| formula | symmetry | functional | formation energy per atom [eV atom⁻¹] |
|---|---|---|---|
| rhombohedral ZrInSeS | R3m | r²SCAN+SOC | -1.22 |
| orthorhombic Mo2PdSi3 | Amm2 | r²SCAN+SOC | -0.07 |